Q: What does r²SCAN give for SrSi2O2N2 [Cmc2_1, no. 36]?
A: The O p-orbital contribution to the top of the valence band is 22 %.

Task: estimate the r2SCAN+rVV10 result for Cs3Zn4Sb5O18 [R32, no. 155].
Answer: B0 58 GPa

Q: What does r²SCAN give for Pr2Al5Si [Amm2, no. 38]?
A: The mass per unit volume is 4.41 g/cm^3, the formation energy with respect to competing phases is 29 meV/atom and the DOS at EF is 0.15 per eV per atom.

Q: What does r2SCAN+rVV10 give for RbGd(CO3)2 [C2/c, no. 15] (remark: the magnetic order is undecided)?
A: The magnetic moment per atom is 0.0 μB/atom.